Calculated properties

* an As vacancy near the interface of Al2O3 on Ga-terminated GaAs(001), 7.6 Å into the GaAs from interface 1, the upper cation-terminated (001) face of GaAs against Al2O3, at a site bonded to 4 Ga: r²SCAN (remark: one site in one model; the defect moves or rebonds away from this site; not converged with the cell's size; the same calculation in HSE06 missed its lab check) U_eff (q = -1) 0.45 eV, U_eff (q = -2) -0.33 eV
* interstitial H near the interface of Hf0.5Zr0.5O2/SiO2 on Si(001), first SiO2/Hf0.5Zr0.5O2 interface (no. 2), 1.7 Å into the amorphous SiO2, 1 O bonding in the +1 charge state, 2 Hf bonding in the -1 charge state: TASK (remark: one site in one model; its depth differs with its charge; the same calculation in HSE06 missed its lab check) U_eff (q = 0) -5.11 eV
* N on O's site near the interface of amorphous Al2O3 on amorphous InGaZnO4, 1.4 Å into the amorphous Al2O3 from interface 2, at a site bonded to 3 Al: TASK (remark: one site in one model; includes a wider rearrangement of the stack; not converged with the cell's size; the same calculation in HSE06 missed its lab check) U_eff (q = +2) -0.79 eV
* interstitial hydrogen near the interface between SiO2 and Ge(001), z = 1.0 Å into a-SiO2 (z = 0 at interface 2), nearest bonded atoms 1 O at q = +1 and 1 O at q = -1: HSE06 (remark: one site in one model; includes a wider rearrangement of the stack; the H stays a proton, with its electrons on the stack's own atoms; this method missed its lab check) U_eff (q = 0) 0.13 eV
* single oxygen vacancy near the interface between (100)-oriented orthorhombic HfO2 and the amorphous SiO2 beneath it, 4.5 Å into orthorhombic HfO2 from interface 1, site bonded to 3 Hf: r²SCAN (remark: one site in one model; a nearby site is lower; a lower state of another sort isn't counted; the same calculation in HSE06 missed its lab check) U_eff (q = +1) 0.49 eV
* vacant As site close to the coherent, pseudomorphic In0.5Al0.5As/In0.5Ga0.5As(001) interface, 5.1 Å deep in In0.5Al0.5As from interface 1, site coordinated by 2 Al and 2 In: HISS (remark: one site in one model; the same calculation in HSE06 missed its lab check) U_eff (q = 0) -0.09 eV
* N on Si's site near the interface of SiO2 on Si(001), 2.9 Å into the Si from interface 2, at a site bonded to 4 Si: HISS (remark: one site in one model; the same calculation in HSE06 missed its lab check) U_eff (q = 0) 0.96 eV
* In-site vacancy near the interface of Al2O3 atop In-terminated InP(001), 6.5 Å from interface 1 toward the InP bulk, top cation-terminated (001) InP/Al2O3 boundary, bonds to 4 P: HSE06 (remark: one site in one model; the defect moves or rebonds away from this site; not converged with the cell's size; this method missed its lab check) U_eff (q = 0) 0.04 eV
* V_In near the interface of Al2O3 with cation-terminated In0.5Ga0.5As(001), within the In0.5Ga0.5As layer, 0.3 Å from its lower (001) face (cation-terminated) adjoining Al2O3 at interface 2, first shell 2 As + 3 O: TASK (remark: one site in one model; includes a wider rearrangement of the stack; not converged with the cell's size; the same calculation in HSE06 missed its lab check) U_eff (q = -1) 1.60 eV, U_eff (q = -2) -0.51 eV
* C interstitial near the SiO2/4H-SiC(1-100) interface, within the a-SiO2 film, 5.7 Å away from interface no. 1, (1 O, 1 Si)-coordinated at net charge +2, (1 O, 2 Si)-coordinated at net charge -2: HISS (remark: one site in one model; includes a wider rearrangement of the stack; its depth differs with its charge; the same calculation in HSE06 missed its lab check) U_eff (q = +1) 0.21 eV
* Zn_Hf near the a-HfO2/a-InGaZn4O7 interface, layer: amorphous HfO2, distance from interface 2: 1.0 Å, bonded atoms: 7 O: r²SCAN (remark: one site in one model; involves a charge at which the stack's own anions bond to each other; not converged with the cell's size; the same calculation in HSE06 missed its lab check) U_eff (q = -1) -0.41 eV
* oxygen at an interstitial site near the junction of orthorhombic-phase Hf0.5Zr0.5O2(100) and amorphous SiO2, 0.2 Å into the orthorhombic Hf0.5Zr0.5O2 from interface 1, bonded to 1 Hf + 2 Zr at charge +1, bonded to 1 Hf + 2 Zr at charge -2: TASK (remark: one site in one model; the defect moves or rebonds away from this site; the same calculation in HSE06 missed its lab check) U_eff (q = 0) 0.44 eV, U_eff (q = -1) -1.41 eV